Computed values

compound  symmetry  theory  theoretical E_gap [eV]
NbAuIn  P6₃/mmc  HISS  0.00